Calculated properties

With r2SCAN+D3(BJ), we obtain for TaNb2Te6H3 in Cm, No. 8 a mass per unit volume of 7.700 g/cc, a mean NN distance of 2.445 Å, an a of 6.212 Å, a lattice constant b of 10.76 Å, a c lattice constant of 7.614 Å and a cell angle beta (conventional cell) of 105.8 degrees.
With r²SCAN, we obtain for VNbC2 in P-6m2, No. 187 a mass per unit volume of 5.835 g/cc, a mean NN distance of 2.074 Å, an a of 3.593 Å, a c lattice constant of 4.274 Å and a mean V-site bond distance (CN = 5) of 2.099 Å.
Calculations on InSe in I4/mmm with r2SCAN+D3(BJ) yield a mass per unit volume of 6.539 g/cc, a mean NN distance of 2.645 Å, an a of 4.145 Å, a c lattice constant of 11.46 Å and a minimum In–neighbor distance d_min of 2.645 Å. When InSe (phase not stated) is measured, the density is 5.55 g/cm³.
With r²SCAN, we obtain for ZnPbSb2 in I-42d a mass per unit volume of 6.495 g/cc, a mean NN distance of 2.715 Å, an a of 6.391 Å, a c lattice constant of 12.92 Å and a mean bond length at the Pb site for 4-fold coordination of 2.923 Å.